Calculated properties

We ran r2SCAN with HSE06 band edges on Al on Ge's site in β-Ge3N4 (space group P63/m) (remark: further charges may be stable) and found that its number of unpaired spins in charge state 0 is 1 and its number of unpaired spins in charge state -1 is 0.00. We ran r2SCAN meta-GGA on 211 MAX phase Ti₂AlC and found that its volume is 13.9 Å3/atom.